DFT results

Compound	Space group	Case	Theory	Remark	Result
La4AgGa	P4/mcc	-	optB88-vdW	-	electronic density of states near the Fermi level (within about 0.4 eV) 1.367 states/eV per atom
TaW2Mo	P4mm	Va(Mo) (q = 0) center, supercell of 32 atoms	r2SCAN+D3(BJ)-ATM	-	electronic density of states near the Fermi level (within about 0.4 eV) 0.530 states/eV per atom
trirutile-type NiTa2O6	-	Mo(Ni) center, substitution level 1/4	r2SCAN	-	a 4.752 Å; lattice parameter c 9.116 Å; average nearest-neighbor distance at the 6-coordinate dopant site 2.100 Å; volume change per atom 1.401 %
Sc3Hf9Al22Ga2	P1	two solute atoms near each other	SevenNet-l3i5 (machine-learned potential)	doubtful: the cells may differ in a second way, such as a distortion that only some of them made, so their differences needn't come from the stated change	E_int of the pair (< 0 for attraction) -0.034 eV